{"compound": "monoclinic MgGaInSe₂Te₂", "space_group": "C2", "method": "PBEsol", "effective mass of electrons [m0]": 0.13}